{"formula": "RhAl(110) slab with one Ta atom substituted at the Rh site 2.3 Å below its Al/Rh-terminated surface", "xc": "rev-vdW-DF2", "remark": "this method missed its lab check on pure metals", "formation energy of substitutional Ta on the Rh site (referenced to the elemental solids) [eV]": 2.56, "ΔE_seg (this site minus the equivalent site at 4.3 Å depth) [eV]": -1.00}
{"formula": "substitutional As on one Si site 4.1 Å below the Si-terminated NbSi2(10-12) surface", "xc": "BEEF-vdW on rescaled rev-vdW-DF2 geometries", "remark": "the same calculation in rev-vdW-DF2 missed its lab check on pure metals", "formation energy of substitutional As at the Si site relative to AsH3(g) − 3/2 H2(g) and Si(s) [eV]": -0.34}
{"formula": "Nb(110) with one Nb atom 2.2 Å below the surface replaced by Mg", "xc": "RPBE on rescaled rev-vdW-DF2 geometries", "remark": "the same calculation in rev-vdW-DF2 missed its lab check on pure metals", "formation energy of substitutional Mg on the Nb site (referenced to the elemental solids) [eV]": 1.07, "ΔE_seg (this site minus the equivalent site at 4.6 Å depth) [eV]": 0.29}
{"formula": "NiAl(110) slab with one Ir atom substituted at the Ni site 4.2 Å below its Al/Ni-terminated surface", "xc": "BEEF-vdW on rescaled rev-vdW-DF2 geometries", "remark": "the same calculation in rev-vdW-DF2 missed its lab check on pure metals", "Ir-on-Ni substitutional formation energy E_form with chemical potentials from the elemental solids (Ni ferromagnetic) [eV]": -0.41}
{"formula": "CoAl(110) slab with one C atom substituted at the Co site 4.1 Å below its Al/Co-terminated surface", "case": "optimized geometry has C off its nominal site", "xc": "rev-vdW-DF2", "remark": "this method missed its lab check on pure metals", "substitution energy E_sub with μ_C = E(CH4) − 2 E(H2) in the gas phase and μ_Co from FM bulk Co [eV]": 5.17}
{"formula": "Al3Sc(111) slab with one P atom substituted at the Sc site 0.2 Å below its Al/Sc-terminated surface", "case": "optimized geometry has P off its nominal site", "xc": "rev-vdW-DF2", "remark": "this method missed its lab check on pure metals", "formation energy of substitutional P at the Sc site relative to PH3(g) − 3/2 H2(g) and Sc(s) [eV]": 1.40, "ΔE_seg (this site minus the equivalent site at 4.9 Å depth) [eV]": -0.93}
{"formula": "Hf in place of one Mo atom 2.3 Å below the stepped Mo(321) surface", "xc": "r²SCAN+rVV10 on rescaled rev-vdW-DF2 geometries", "remark": "the same calculation in rev-vdW-DF2 missed its lab check on pure metals", "formation energy of substitutional Hf on the Mo site (referenced to the elemental solids) [eV]": -0.46, "ΔE_seg (this site minus the equivalent site at 4.0 Å depth) [eV]": 0.00}
{"formula": "substitutional O on one Si site 4.4 Å below the Si-terminated (112) surface of tetragonal WSi2", "case": "optimized geometry has O off its nominal site", "xc": "RPBE on rescaled rev-vdW-DF2 geometries", "remark": "the same calculation in rev-vdW-DF2 missed its lab check on pure metals", "substitution energy of O for Si (O referenced to gas-phase H2O minus H2, Si to solid Si) [eV]": 3.78}
{"formula": "Cl in place of one N atom in the top plane of the TiN(100) surface", "case": "Cl relaxes off the site", "xc": "r²SCAN+rVV10 on rescaled rev-vdW-DF2 geometries", "remark": "the same calculation in rev-vdW-DF2 missed its lab check on pure metals; run without spin, though it may be magnetic", "substitution energy (Cl taken from gaseous HCl minus ½ H2, N returned to gaseous NH3 minus 3/2 H2) [eV]": -0.18, "ΔE_seg (this site minus the equivalent site at 4.3 Å depth) [eV]": -4.86}
{"formula": "Cu(100) with one Cu atom 3.6 Å below the surface replaced by Cl", "xc": "r²SCAN+rVV10 on rescaled rev-vdW-DF2 geometries", "remark": "the same calculation in rev-vdW-DF2 missed its lab check on pure metals", "formation energy of substitutional Cl on the Cu site relative to HCl(g) − 1/2 H2(g) and Cu(s) [eV]": 2.52, "ΔE_seg (this site minus the equivalent site at 5.4 Å depth) [eV]": 0.14}
{"formula": "Zn in place of one Ru atom in the top plane of the Ru(0001) surface", "xc": "r²SCAN+rVV10 on rescaled rev-vdW-DF2 geometries", "remark": "the same calculation in rev-vdW-DF2 missed its lab check on pure metals", "formation energy of substitutional Zn on the Ru site (referenced to the elemental solids) [eV]": -0.88, "ΔE_seg (this site minus the equivalent site at 4.2 Å depth) [eV]": -1.29}
{"formula": "substitutional boron on an ruthenium site in a-Ru50Ta50", "case": "mean value over the sites sampled", "xc": "r²SCAN", "remark": "not checked against measurements; a learned potential made the glass; only 2 sites gave a value", "E_sub (vs. bulk B and bulk Ru) [eV]": 0.28}